Simulation summary

crystal  space group  case  method  remark  phonon thermal conductivity at 300 K and a defect density of 1 × 10²¹ cm⁻³ [W/mK]
4H-SiC  P63mc  Ru on C's site, 4H polytype, quasi-cubic (k) C site, neutral, averaged over directions  PBEsol (partly with r2SCAN force constants) + T-matrix and Boltzmann transport  the same calculation in r2SCAN missed its lab check; rough, as it's largely extrapolated to long waves; from a small supercell, whose images affect the defect strongly  40.3